Compound	System	Theory	Remark	Energy of the transition state less that on the clean surface, both relative to the gas [eV]
surface reaction SiH$_{3}$N(CH$_{3}$)$_{2}$* → SiH$_{2}$N(CH$_{3}$)$_{2}$* + H* on silicon-terminated TaSi$_{2}$(10-12) precovered with 7.9 CH$_{3}$O/nm²	1.53 nm² cell	RPBE//rev-vdW-DF2	the layer has a lower arrangement that the search missed; the surface itself rearranges; counts from the reactant's rearranged layer; the top may be too high, as its layer is in a higher form than the reactant's; the search may have missed a lower arrangement of the layer; may include a further rebuilding of the surface; it binds differently on the clean surface	3.33
reaction MoO2(acac)2* → MoO2(CH3C(O)CHC(CH2)O)(acac)* + H* on Mo(321) precovered with 5.4 CH3 per nm²	1.67 nm² cell, acac: acetylacetonate	r2SCAN+rVV10//rev-vdW-DF2	the same calculation in rev-vdW-DF2 missed its lab check on clean surfaces' barriers; a stray imaginary mode, so a lower structure may lie near; the layer rearranges into a higher form than its reference, and a lower one may exist; the search may have missed a lower arrangement of the layer; the clean surface was searched harder than the layer; it binds differently on the clean surface	2.69
HCHO* → HCO* + H* on Ir(111) precovered with 2.9 PF$_{3}$/nm²	1.03 nm² cell	optB88-vdW//rev-vdW-DF2	the same calculation in rev-vdW-DF2 missed its lab check on clean surfaces' barriers; the saddle is mainly another motion than the bond's breaking; the clean surface's value is doubtful	-0.09
reaction Cu(hfac)(cod)* → Cu(hfac)* + cod* on Al-terminated θ-CuAl2(001) precovered with 21.9 Cu per nm²	1.83 nm² cell, cod: 1,5-cyclooctadiene, hfac: hexafluoroacetylacetonate	rev-vdW-DF2	this method missed its lab check on clean surfaces' barriers; the barrier may be far too high, as the path may not begin at the reactant's lowest pose; counts from the reactant's rearranged layer; the top may be too high, as its layer is in a higher form than the reactant's; the layer is metastable; only an estimate, as no saddle converged; it binds differently on the clean surface	0.68
reaction NiCp(NO)* → Ni(Cp)* + NO* on Si-terminated NiSi2(111) precovered with 7.8 H per nm²	1.15 nm² cell	optB88-vdW//rev-vdW-DF2	the same calculation in rev-vdW-DF2 missed its lab check on clean surfaces' barriers; the layer rearranges into a higher form than its reference, and a lower one may exist; it binds differently on the clean surface	1.17
reaction Rh(C2H4)2(acac)* → Rh(C2H4)(acac)* + C2H4* on Rh(211) precovered with 7.9 O per nm²	1.78 nm² cell, acac: acetylacetonate	rev-vdW-DF2	this method missed its lab check on clean surfaces' barriers; the surface itself rearranges; DFT didn't follow the whole path; it binds differently on the clean surface	2.03
surface reaction SiH$_{3}$Cl_ad → SiH$_{2}$Cl_ad + H_ad on Si-terminated MoSi$_{2}$(112) (tetragonal phase) in the presence of 5.6 coadsorbed I per nm²	1.24 nm² cell	RPBE//rev-vdW-DF2	the surface itself rearranges; the layer rearranges into a higher form than its reference, and a lower one may exist; the search may have missed a lower arrangement of the layer; it binds differently on the clean surface	1.89
reaction Ru(chd)(CO)3* → Ru(cyclo[CH2CHCHCHCHCH])(CO)3* + H* on Al-terminated RuAl(100) precovered with 16.1 H per nm²	1.61 nm² cell, chd: 1,3-cyclohexadiene	r2SCAN+rVV10//rev-vdW-DF2	the same calculation in rev-vdW-DF2 missed its lab check on clean surfaces' barriers; it binds differently on the clean surface	-0.62
the reaction SiH4* + F* → SiH3* + HF* on Si-terminated Mo3Si(110) precovered with 17.7 F per nm²	1.35 nm² cell	RPBE//rev-vdW-DF2	the surface itself rearranges; the layer rearranges into a higher form than its reference, and a lower one may exist; only an estimate, as no saddle converged; it binds differently on the clean surface	3.39
surface reaction SiH$_{3}$Cl_ad → SiH$_{2}$Cl_ad + H_ad on Si-terminated WSi$_{2}$(112) (tetragonal phase) in the presence of 16.9 coadsorbed F per nm²	1.24 nm² cell	rev-vdW-DF2	this method missed its lab check on clean surfaces' barriers; the layer has a lower arrangement that the search missed; the barrier may be too high, as the path starts above the reactants' lowest state; the surface itself rearranges; the layer rearranges into a higher form than its reference, and a lower one may exist; may include a further rebuilding of the surface; the clean surface's value is doubtful	2.21
*Si$_{2}$H$_{6}$ + *F → *SiH$_{3}$SiH$_{2}$ + *HF on C54-TiSi$_{2}$(111), Si-terminated, with 15.4 F/nm² preadsorbed	1.36 nm² cell	rev-vdW-DF2	this method missed its lab check on clean surfaces' barriers; the layer has a lower arrangement that the search missed; the surface itself rearranges; the layer rearranges into a lower form than its reference; may include a further rebuilding of the surface; it binds differently on the clean surface	0.64
the reaction Al(CH3)2Cl* → Al(CH3)Cl* + CH3* on Al/Ni-terminated NiAl(110) precovered with 2.4 acac per nm²	1.64 nm² cell, acac: acetylacetonate	r2SCAN+rVV10//rev-vdW-DF2	the same calculation in rev-vdW-DF2 missed its lab check on clean surfaces' barriers; the saddle has no imaginary mode on a rigid slab; the clean surface's cell may differ in width	0.30
reaction Ru(C6H6)(tmm)* → Ru(tmm)* + C6H6* on Ru(0001) precovered with 7.5 CO per nm²	1.59 nm² cell, tmm: trimethylenemethane	rev-vdW-DF2	this method missed its lab check on clean surfaces' barriers; the clean surface's value is doubtful; DFT didn't follow the whole path	-0.35
SiH$_{3}$CH$_{3}$* → CH$_{3}$* + SiH$_{3}$* on Si-precovered (14.4 nm⁻²) Ru/Si-terminated CsCl-type RuSi(110)	0.97 nm² cell	r2SCAN+rVV10//rev-vdW-DF2	the same calculation in rev-vdW-DF2 missed its lab check on clean surfaces' barriers; it binds differently on the clean surface	2.22
reaction CoCp(CO)2* → Co(cyclo[CCHCHCHCH])(CO)2* + H* on Co/Si-terminated CoSi(100) precovered with 20.5 Co per nm²	1.56 nm² cell	rev-vdW-DF2	this method missed its lab check on clean surfaces' barriers; it binds differently on the clean surface	-0.69
reaction Pt(CH3)3(Cp)* → Pt(CH3)2(Cp)* + CH3* on Si-terminated PtSi(011) (axes b < a < c) precovered with 15.8 Si per nm²	1.58 nm² cell	rev-vdW-DF2	this method missed its lab check on clean surfaces' barriers; the surface itself rearranges; the search may have missed a lower arrangement of the layer; it binds differently on the clean surface	0.63